Simulation summary

With r2SCAN on r2SCAN+rVV10 geometries, we obtain for a Cl atom (bonded to Si, and to Ga of the surface) of intact adsorbed SiMe3Cl on bare β-Ga$_{2}$O$_{3}$ (010) surface (surface coverage 0.73 nm⁻²) (remark: the surface is metastable, as it has a lower form; at best metastable, as a reacted form is lower) a Bader effective charge of chlorine in the ground state of -0.70 e, a q$_{Bader}$(Cl) with the core hole (hole charge included) of 0.00 e and a change in adsorbate Bader electron population from the ground state to the core-hole state (overestimates electron transfer) of 0.16. Calculations on the reaction Sb(CH3)3(g) → Sb(CH3)2* + CH3* (dissociative adsorption; Sb(CH3)2 goes to the As atom and CH3 to the In atom) at two bonded surface atoms (bare In and bare As) on bare InAs(110) surface (periodic surface cell, 1.57 nm²) with r2SCAN+rVV10 (remark: not checked against measurements) yield an adsorption energy prior to reaction, negative for binding of -1.03 eV and a reaction energy with the separated reactants as the zero of energy, to the product of -1.04 eV. With ωB97M-V/SMD//B3LYP-D4, we obtain for the first-formed intermediate in the aqueous reaction of HF$_{2}$⁻ with the SiO$_{2}$ model cluster SiF$_{3}$-OSiH$_{3}$ that breaks the silicon–oxygen bond (6 further explicit waters, etchant at 1 mol/L, associative path; at this point: adduct) a Wiberg bond index (WBI) for the Si-O bond to the departing group of 0.71, an IAO net charge q(Si) of the central atom of 2.04 e and an IAO charge on the leaving O of -1.02 e. Calculations on one Ar atom in amorphous-phase Hf$_{2}$Si$_{2}$O$_{5}$N$_{2}$ (at one cell's bottleneck, in a ring of 3 Hf, 1 Si, 3 N and 1 O atoms, centred 2.22 Å from the nearest atom of the undisturbed glass, closest contact Ar to N 2.50 Å) with rev-vdW-DF2 on r2SCAN+rVV10 geometries (remark: not checked against measurements; a learned potential made the glass) yield an overall permeation barrier along the optimal minimum-energy path (MEP) through the glass, referenced to the isolated gas species of 3.37 eV and a migration barrier from the lowest-energy site to the highest saddle point on the most favorable path through the glass of 3.06 eV. With r²SCAN, we obtain for the ($\mathrm{N_{P}}$ + $\mathrm{O_{P}}$) complex in zinc-blende GaP (charge +1, Cs symmetry, local vibrational mode: the 3rd highest of 6, shared by the defect's N and O) a harmonic frequency ω of 438 1/cm, a harmonic mode frequency ω (64-site supercell, Brillouin zone sampled at one point) of 444 1/cm, a harmonic LVM frequency (defect nitrogen as ¹⁵N instead of ¹⁴N) of 430 1/cm and a harmonic vibrational frequency with ¹⁸O substituted for ¹⁶O at the defect O atom of 435 1/cm. Calculations on an intermediate of the gas-phase reaction Hf(CH3O)(MeCp)2(CH3) + SiH(NH2)3 → HfH(MeCp)2(CH3) + Si(NH2)3(OCH3) (singlet, with both the old and the new bonds; second reactant: a molecular model of a hydride on nitride; surface modeled: silicon nitride) with r2SCAN-D4//ωB97X-D3(BJ) (remark: not checked against measurements) yield an enthalpy at 298 K with respect to the infinitely separated reactants of 11.6 kJ/mol. Calculations on an O atom (bonded to 1 In, 2 Ga and 1 Zn; 2.93 Å from the defect) at an O vacancy (charge 0; the missing O was bonded to 1 In, 1 Ga and 1 Zn; nearest metals Ga at 1.5 Å, In at 1.6 Å, Zn at 2.2 Å, Ga at 3.3 Å and Ga at 3.6 Å) in amorphous indium gallium zinc oxide with an atomic ratio of In:Ga:Zn = 1:4:1 with r²SCAN (remark: such values missed their lab check; a learned potential made the glass) yield a ¹⁷O quadrupolar coupling constant C_Q of 3.60 MHz and an asymmetry parameter η of the electric field gradient tensor of 0.69. Calculations on interstitial N in zinc-blende GeSi (F-43m) (ordered model, charge +1) with PBEsol (remark: rough, as its electronic state depends on the k-points; rough, as an atom is too loosely held to be harmonic; the force constants are rough) yield a force constant k of the N–Si stretch (2 nearest Si atoms) of 15.3 eV/Å² and a spring constant for stretching between nitrogen and the closest germanium atom of 14.3 eV/Å². With PBE0-D3(BJ)//ωB97X-D3(BJ), we obtain for gas-phase Ir(acac)(CO)$_{2}$ + CH$_{3}$SH → Ir(CH$_{3}$S)(CO)$_{2}$ + Hacac (Hacac: acetylacetone (enol), acac: acetylacetonate) (remark: the same calculation in ωB97M-V missed its lab check on activation energies; the saddle lies below the separated products; part of the path wasn't followed, so the barrier may be higher) an activation enthalpy at 298 K relative to the separated reactants on the singlet surface of 12.9 kJ/mol. With PW6B95-D3(BJ)//ωB97X-D3(BJ), we obtain for the initial complex formed between Al(CH$_{3}$)$_{3}$ and CH$_{3}$SH in the gas phase before protolytic cleavage to Al(CH$_{3}$S)(CH$_{3}$)$_{2}$ and CH$_{4}$ (spin multiplicity 1) (remark: not checked against measurements) an enthalpy at 298 K with respect to the infinitely separated reactants of -56.8 kJ/mol. Calculations on an O atom (bonded to 2 Ti at 1.92 to 1.94 Å and 1 Hf at 2.10 Å; bonded to the added Ti; 2.0 Å into the monoclinic HfO2(010) from the electrode's outer plane) at Ti on Hf's site (2.9 Å into the monoclinic HfO2(010) from the electrode's outer plane) in a stack of monoclinic HfO2(010) between TiN(001) electrodes with 7.5 more O per nm² with LAK ΔSCF on r2SCAN geometries (remark: atoms' shifts narrowly missed their lab check; one small model of the interface) yield a XPS binding-energy shift of O 1s from the same atom's defect-free value of 0.04 eV. With DD-PBE0 on HSE06 geometries, we obtain for the $\mathrm{Nb_{Si}}$ defect in 4H-SiC (P6$_{3}$mc) (4H polytype, charge 0, spin 1/2, on the quasi-cubic site of Si, about C1 symmetry, nucleus: Si with 4 C at 1.86 to 1.91 Å, 3.03 Å from the atom with the most spin) (remark: not fully relaxed) an atomic spin population (Voronoi partitioning) of 0.016 electrons. With r2SCAN with a full core hole, we obtain for an O atom (neighbours Ga at 1.90 Å (which has 4 O), Zn at 1.97 Å (4 O), Zn at 2.02 Å (4 O), Zn at 2.09 Å (4 O); 1.88 Å from the defect) at an O vacancy (charge +2; the missing O was bonded to 1 Ga and 2 Zn; nearest metals Zn at 1.8 Å, Ga at 2.4 Å, Zn at 2.5 Å, Zn at 2.7 Å and Ga at 2.8 Å) in amorphous indium gallium zinc oxide with an atomic ratio of In:Ga:Zn = 1:3:6 (remark: such values missed their lab check; a learned potential made the glass; includes a lasting rearrangement of the glass) a ΔE$_{onset}$ (O K-edge XAS, relative to the same atom without the defect) of 0.26 eV and a change in oxygen K-edge X-ray absorption centroid energy from that of the same atom without the defect of -0.23 eV. Calculations on a bilayer of GaSe-type Ga2SSe (Se-Ga-Ga-S from the bottom) on PtSe2 in AbC BaaB stacking (sites lettered from the bottom, anions in capitals, strained to a common lattice) with rev-vdW-DF2 (remark: not checked against measurements) yield an electrostatic potential of the top vacuum region relative to the bottom one of -135.7 mV, an ω$_{shear}$ (rigid layers) of 15.1 1/cm and a LB mode frequency (rigid-layer approximation) of 26.3 1/cm. Calculations on an O atom (bonded to 4 Zn; 3.02 Å from the defect) at an O vacancy (charge 0; the missing O was bonded to 1 In and 3 Zn; nearest metals Zn at 1.7 Å, Zn at 1.9 Å, Zn at 2.0 Å, In at 2.6 Å and Zn at 3.1 Å) in amorphous In-Zn oxide (In:Zn = 1:5) with HSE06 on r2SCAN geometries (remark: such values missed their lab check; a learned potential made the glass; it may ionize in a larger cell) yield a ¹⁷O quadrupolar coupling constant C_Q of 2.84 MHz. With HSE06, we obtain for the $\mathrm{Zn_{La}}$ defect in A-La$_{2}$O$_{3}$ (charge +2, spin 3/2, about C3v symmetry, nucleus: La with 7 O at 2.35 to 2.80 Å, 2.77 Å from the atom with the most spin, mean of 6 alike) (remark: a lower, rearranged state exists; the ground state is unsure; the isotropic part lacks core polarization) a smallest-magnitude principal value of the HFC tensor A(¹³⁹La) of -4.02 MHz, a ¹³⁹La A-tensor principal component (intermediate in magnitude) of -4.58 MHz and a principal ¹³⁹La hyperfine coupling of largest magnitude of -5.64 MHz.